Computed values

pair of neutral Ta and Pb atoms in vacuum, lowest electronic state found, head-on collision, by centre-of-mass energy
functional: scalar-relativistic CCSD(T)
remark: not checked against measurements
internuclear separation at closest approach for E = 300 eV: 1.030 Å

pair of neutral Co and Rh atoms in vacuum, lowest electronic state found, head-on collision, by centre-of-mass energy
functional: scalar-relativistic CCSD(T)
remark: not checked against measurements
internuclear separation at closest approach for E = 100 eV: 1.019 Å
internuclear separation at closest approach for E = 300 eV: 0.806 Å
internuclear separation at closest approach for E = 1000 eV: 0.603 Å
internuclear separation at closest approach for E = 3000 eV: 0.4281 Å

pair of neutral Hf and Hg atoms in vacuum, lowest electronic state found, head-on collision, by centre-of-mass energy
functional: scalar-relativistic LDA
remark: not checked against measurements
internuclear separation at closest approach for E = 1000 eV: 0.771 Å
internuclear separation at closest approach for E = 3000 eV: 0.584 Å

an isolated pair of neutral Ti and Bi atoms, lowest electronic state found, head-on collision, by centre-of-mass energy
functional: scalar-relativistic CCSD(T)
remark: not checked against measurements; lacks spin-orbit coupling, which matters here; a point of its curve is missing
internuclear separation at closest approach for E = 3 eV: 1.940 Å
internuclear separation at closest approach for E = 10 eV: 1.731 Å